Formula & Case & Theory & Remark & Result \\
\hline
aqueous cleavage of the Si-O bond of SiH(OH)2-OSiH3 (a cluster model of hydrogen silsesquioxane) by acid hydrolysis with H3O⁺ & associative attack at 1 molar etchant, with 3 more water molecules included explicitly & r²SCAN-D4/SMD//B3LYP-D4 & this method missed its lab check; the change with temperature is unreliable; probably too high, as the hydronium must stay beside the bond & log10 of the Eyring rate constant per bond (s⁻¹) at 80 °C and 1 M etchant -0.5; log10 of the Eyring rate constant per bond (s⁻¹) at 160 °C and 1 M etchant 0.1 \\
Ta–O bond cleavage in TaO(OH)2-OTaO(OH)2 (a cluster model of Ta2O5) by HBr in aqueous solution & 3 more waters included explicitly, 1 mol dm⁻³ etchant with its components already associated, metal first takes up the new ligand & LC-ωPBE-D3(BJ)/SMD//B3LYP-D4 & this method missed its lab check; the change with temperature is unreliable; the metal has fewer neighbors than in many solids, so may react far more easily than its film; the metal may hold too few waters; ωB97M-V's barriers on metals are below measured ones; forms with a further bridge, which can be much lower, were left out & log10 k (Eyring, per bond, k in s⁻¹, 80 °C, 1 M preassociated etchant) 3.6 \\
the aqueous cleavage of the Zr-O bond of ZrF3-OZr(OH)3 (a cluster model of ZrO2) by F⁻ & 3 further explicit waters, etchant at 1 mol/L, a path on which the metal first binds the new group & LC-ωPBE-D3(BJ)/SMD//B3LYP-D4 & this method missed its lab check; the change with temperature is unreliable; the metal has fewer neighbors than in many solids, so may react far more easily than its film; the metal may hold too few waters; ωB97M-V's barriers on metals are below measured ones; forms with a further bridge, which can be much lower, were left out & log10 of the Eyring rate constant per bond (s⁻¹) at 80 °C and 1 M etchant 2.4 \\
cleavage of the Ga–O bond in the Ga(OH)2(H2O)–OSn(OH)3 cluster (a model of In, Ga, Zn or Sn oxide, e.g. IGZO or ITO) by aqueous H3PO4 & 3 extra explicit H2O, [etchant] = 1 M, incoming ligand coordinates to the metal first & r²SCAN-D4/SMD//B3LYP-D4 & this method missed its lab check; the change with temperature is unreliable; rough, as its top isn't a saddle; the metal has fewer neighbors than in many solids, so may react far more easily than its film; the metal may hold too few waters; ωB97M-V's barriers on metals are below measured ones; forms with a further bridge, which can be much lower, were left out & log10 of the Eyring rate constant per bond (s⁻¹) at 80 °C and 1 M etchant 6.9; log10 of the Eyring rate constant per bond (s⁻¹) at 160 °C and 1 M etchant 8.1 \\
Si–O bond cleavage in Si(CH3)3-OSi(OH)3 (silylated oxide or low-k film cluster model) by HF2⁻ in aqueous solution & associative attack at 1 molar etchant, with 3 more water molecules included explicitly & DLPNO-CCSD(T)/CBS//B3LYP-D4 plus ωB97M-V/SMD solvation & this method missed its lab check; the change with temperature is unreliable & log10 of the Eyring rate constant per bond (s⁻¹) at 80 °C and 1 M etchant -2.6 \\
the aqueous cleavage of the Ge-Si bond of GeH(SiH3)2-SiH3 (a cluster model of SiGe) by F⁻ & 3 further explicit waters, etchant at 1 mol/L, direct path with no adduct & PBE0-D3(BJ)/SMD//B3LYP-D4 & this method missed its lab check; the change with temperature is unreliable; ωB97M-V's barriers for Ge and SiGe are far above those from measured etch rates & log10 of the Eyring rate constant per bond (s⁻¹) at 80 °C and 1 M etchant -15.4 \\
aqueous-phase H3PO4 attack that cleaves the Ti–O bond of the Ti-silicate model cluster Ti(OH)3-OSi(OH)3 & 3 extra explicit H2O, [etchant] = 1 M, incoming ligand coordinates to the metal first & ωB97M-V/C-PCM//B3LYP-D4 & this method missed its lab check; the change with temperature is unreliable; the metal has fewer neighbors than in many solids, so may react far more easily than its film; the metal may hold too few waters; ωB97M-V's barriers on metals are below measured ones; forms with a further bridge, which can be much lower, were left out & log10 of the Eyring rate constant per bond (s⁻¹) at 80 °C and 1 M etchant 5.0; log10 of the Eyring rate constant per bond (s⁻¹) at 160 °C and 1 M etchant 6.5 \\
cleavage of the Ge–H bond in the Ge(SiH3)F2–H cluster model of SiGe by OH⁻ in aqueous solution & associative attack at 1 molar etchant, with 3 more water molecules included explicitly & LC-ωPBE-D3(BJ)/SMD//B3LYP-D4 & this method missed its lab check; the change with temperature is unreliable; rough, as its top isn't a saddle; ωB97M-V's barriers for Ge and SiGe are far above those from measured etch rates & log10 of the Eyring rate constant per bond (s⁻¹) at 80 °C and 1 M etchant -7.2 \\
the aqueous cleavage of the Ge-H bond of Ge(SiH3)2(OH)-H (a cluster model of SiGe) by F⁻ & 3 further explicit waters, etchant at 1 mol/L, associative path & ωB97M-V/C-PCM//B3LYP-D4 & this method missed its lab check; the change with temperature is unreliable; ωB97M-V's barriers for Ge and SiGe are far above those from measured etch rates & log10 of the Eyring rate constant per bond (s⁻¹) at 80 °C and 1 M etchant -8.7 \\
the aqueous cleavage of the Si-O bond of Si(SiH3)3-OH (a cluster model of silicon) by F⁻ & 3 further explicit waters, etchant at 1 mol/L, associative path & DLPNO-CCSD(T)/CBS//B3LYP-D4 plus ωB97M-V/SMD solvation & this method missed its lab check; the change with temperature is unreliable & log10 of the Eyring rate constant per bond (s⁻¹) at 80 °C and 1 M etchant -2.5 \\
cleavage of the Si–N bond of the silicon nitride cluster model Si(NH2)3-NHSiH3 by NH3 in aqueous solution & associative attack at 1 molar etchant, with 3 more water molecules included explicitly & LC-ωPBE-D3(BJ)/SMD//B3LYP-D4 & this method missed its lab check; the change with temperature is unreliable; ωB97M-V's Si-N barriers are far below those from measured etch rates & log10 of the Eyring rate constant per bond (s⁻¹) at 80 °C and 1 M etchant -4.2 \\
aqueous cleavage of the Si-Si bond of SiH3-SiH3 (a cluster model of silicon) by F⁻ with NH4⁺ & 3 extra explicit H2O, [preassociated etchant] = 1 M, associative mechanism & DLPNO-CCSD(T)/CBS//B3LYP-D4 plus ωB97M-V/SMD solvation & this method missed its lab check; the change with temperature is unreliable; rough, as its top isn't a saddle & log10 k (Eyring, per bond, k in s⁻¹, 80 °C, 1 M preassociated etchant) -3.3 \\